First-principles data

Zn3BeS3Se (Cm); DFT-r2SCAN; θ_D from the mean sound velocity: 381.6 K
ZrMgN2 (I41/amd); DFT (LDA); θ_D from the mean sound velocity: 775.7 K